Calculated properties

BiSbGe₂O₇ (space group C2) | HSE06 | ρ_calc: 6.133 g/cm³ | average nearest-neighbor distance: 1.828 Å | lattice parameter a: 7.227 Å | unit-cell edge length b: 9.185 Å | lattice parameter c: 4.861 Å | conventional-cell β: 99.34 deg
HfSe₄ (space group P4/mcc) | r2SCAN | ρ_calc: 6.607 g/cm³ | average nearest-neighbor distance: 2.530 Å | lattice parameter a: 5.994 Å | lattice parameter c: 6.916 Å | mean Se–neighbor distance (3 nearest neighbors): 2.669 Å
BaTa₂Se₃S₃ (space group Cm) | HSE06 | ρ_calc: 5.422 g/cm³ | average nearest-neighbor distance: 2.460 Å | lattice parameter a: 11.91 Å | unit-cell edge length b: 4.724 Å | lattice parameter c: 9.578 Å | conventional-cell β: 108.8 deg
ordered Cs₀.₂₅Li₀.₇₅Ta₀.₇₅Nb₀.₂₅S₃ (space group R3̄) | HSE06 | ρ_calc: 4.951 g/cm³ | average nearest-neighbor distance: 2.486 Å | lattice parameter a: 13.06 Å | lattice parameter c: 7.998 Å | mean Ta–neighbor distance (6 nearest neighbors): 2.434 Å | mean Nb–neighbor distance (6 nearest neighbors): 2.439 Å
CuPdCo₈Ni (space group Cm) | r2SCAN | ρ_calc: 9.385 g/cm³ | average nearest-neighbor distance: 2.430 Å | lattice parameter a: 12.84 Å | unit-cell edge length b: 3.586 Å | lattice parameter c: 5.546 Å | conventional-cell β: 104.0 deg
ordered Hf₁.₅Zr₀.₅Se₃ (space group R3̄) | r2SCAN | ρ_calc: 7.873 g/cm³ | average nearest-neighbor distance: 2.683 Å | lattice parameter a: 6.505 Å | lattice parameter c: 19.00 Å | mean Hf–neighbor distance (6 nearest neighbors): 2.696 Å | mean Zr–neighbor distance (6 nearest neighbors): 2.720 Å
Hf₄TaMo₃Nb₄ (space group I4mm) | r2SCAN | ρ_calc: 11.55 g/cm³ | average nearest-neighbor distance: 2.806 Å | lattice parameter a: 4.662 Å | lattice parameter c: 20.57 Å | mean Ta–neighbor distance (13 nearest neighbors): 3.012 Å | mean Mo–neighbor distance (13 nearest neighbors): 3.002 Å
Rh8InGaAl6 (space group I4/mmm) | r2SCAN | ρ_calc: 8.866 g/cm³ | average nearest-neighbor distance: 2.586 Å | lattice parameter a: 6.028 Å | lattice parameter c: 12.06 Å | mean Ga–neighbor distance (8 nearest neighbors): 2.593 Å | mean In–neighbor distance (8 nearest neighbors): 2.668 Å
ordered Hf₀.₅Ti₀.₅WAs₂ (space group Cm) | r2SCAN | ρ_calc: 10.67 g/cm³ | average nearest-neighbor distance: 2.543 Å | lattice parameter a: 12.44 Å | unit-cell edge length b: 6.919 Å | lattice parameter c: 8.969 Å | conventional-cell β: 133.9 deg
Nb₂As₃ (space group C2/m) | r2SCAN | ρ_calc: 7.019 g/cm³ | average nearest-neighbor distance: 2.570 Å | lattice parameter a: 13.91 Å | unit-cell edge length b: 3.376 Å | lattice parameter c: 10.08 Å | conventional-cell β: 124.8 deg
ordered Ta₀.₅Nb₀.₅P₂ (space group P1̄) | r2SCAN | ρ_calc: 6.883 g/cm³ | average nearest-neighbor distance: 2.454 Å | lattice parameter a: 4.726 Å | unit-cell edge length b: 6.586 Å | lattice parameter c: 6.822 Å | mean Nb–neighbor distance (11 nearest neighbors): 2.761 Å
In₅AlN₃As₃ (space group P31m) | r2SCAN | ρ_calc: 5.893 g/cm³ | average nearest-neighbor distance: 2.233 Å | lattice parameter a: 6.576 Å | lattice parameter c: 6.531 Å | average distance from In to the nearest atom: 2.258 Å